DFT results

Formula & Symmetry & Method & Wavelength (dip in reflectance) [nm] & Reflectance (dip in reflectance) [%] \\
\hline
CuIn$_2$ & Fm$\bar{3}$m & r2SCAN & 730 & 53 \\
CaAuSi & Pnma & r2SCAN & 620 & 38 \\
CuAuO$_2$ & C2/m & r2SCAN & 480 & 31 \\
AgNiS$_4$ & P2/c & r2SCAN & 500 & 26 \\
HfReSi & P$\bar{6}$2m & r2SCAN & 410 & 48 \\
Mg2NiCu & P4/mmm & r2SCAN & 620 & 60 \\
CaBiO$_3$ & Pnma & r2SCAN & 420 & 9 \\
Ba$_2$C$_2$At & C2/c & r2SCAN+rVV10 & 500 & 8 \\
NbNi$_2$Ir & P4/mmm & r2SCAN & 480 & 60 \\
Ca$_2$Pd$_3$InGe$_4$ & P$\bar{4}$m2 & r2SCAN & 460 & 36 \\
HfPd$_4$Al$_3$ & R$\bar{3}$m & r2SCAN & 690 & 52 \\
CaYAuZn & P4mm & r2SCAN & 420 & 39 \\
ZrRuPt$_2$ & P4/mmm & r2SCAN & 650 & 48 \\
Ca$_4$InBi & P4/mmm & r2SCAN & 460 & 35 \\
LiLuCuAl & F-43m & r2SCAN & 450 & 43 \\
Sc$_3$Pd$_{12}$Cu & P4/mmm & r2SCAN & 740 & 45 \\
Sc$_4$Pt$_5$Cu & P4/mmm & r2SCAN & 410 & 34 \\
MoMn$_2$Co & Fm$\bar{3}$m & r2SCAN & 550 & 55 \\
Ni$_2$S & Cmc2$_1$ & r2SCAN & 550 & 45 \\
La$_4$GaTeS$_2$ & P2/m & r2SCAN+rVV10 & 390 & 20 \\
La$_2$Ir$_3$PtGa$_4$ & P$\bar{4}$m2 & r2SCAN & 610 & 48 \\
La$_4$Pt$_3$Au & Pmm2 & r2SCAN & 540 & 37 \\
AgAl$_5$ & P4/mmm & r2SCAN & 700 & 79 \\
PrZn$_3$ & Pnma & r2SCAN & 500 & 53 \\